| Formula | Symmetry | observed | Theory | Calculated band gap [eV] |
|---|---|---|---|---|
| tetragonal niobium tetratelluride | #130 | NbTe4 (P4/mcc): band gap 0 eV (metallic, no gap) | r2SCAN+rVV10 | 0.0 |
| Nb5N6 | P63/mcm | - | r2SCAN | 0.0 |